crystal  symmetry  functional  shear modulus [GPa]  E [GPa]
thallium antimonide  F-43m  r²SCAN+rVV10  16  42